Crystal  Symmetry  Method  Bulk modulus [GPa]
Ru5ScY4  P4/mmm  r2SCAN  123